First-principles data

When anatase TiO2 with 1 Ga for Ti and 1 Sb for Ti in 16 formula units (lowest arrangement found, stress-free, space group Pm, the ideal anatase cell's axes a ≤ b) is calculated with PBEsol on r²SCAN+rVV10 geometries (remark: not checked against measurements), the mean Born effective charge of Ga along a is 4.00 e, the mean Born effective charge of Ga along b is 3.93 e, the mean Born effective charge of Ga along c is 3.72 e, the mean Born effective charge of O along a is -3.07 e, the mean Born effective charge of O along b is -3.05 e and the mean Born effective charge of O along c is -2.71 e.